Computed values

Crystal; Symmetry; Case; Theory; Remark; Calculated band gap [eV]
Ti4NiAg; P4/mmm, No. 123; -; HSE06; -; 0.00
Cs2NaScCl6 double perovskite; Fm-3m; -; HSE06; -; 5.56
AgCuSe6; C2/m, No. 12; -; BEEF-vdW; -; 0.00
Cd2HgZnTe4; Cm; +1.5% shear strain between [001] and [010]; PBEsol; -; 0.28
ScInSe3; R3m; -; SG4; -; 0.88
C12H4Br4O2; P21/c, No. 14; under 2 GPa pressure; HSE06+D3(BJ); -; 1.48
CaIrSiSn; Cmc21; at 2 GPa; HISS; doubtful: it relaxed to a cell whose proportions differ from the given one's by over 8%; 0.00
ordered Hg0.5Zn0.5Se0.125S0.125Te0.75; P1, No. 1; +3.6% (001) biaxial strain, out-of-plane dimension fixed; PBEsol; -; 0.00
In2Li2SrP2; R-3m; on the lattice of Na2Li2SrP2; HSE06; -; 0.00
Sb7GaP2As6; Pmm2, No. 25; -; HSE06; -; 0.00
Lu3O4Br; P4/mmm, No. 123; -; HSE06; -; 2.47
C6H22F4N2Sn; P-1, No. 2; -; HSE06+D3(BJ); -; 6.54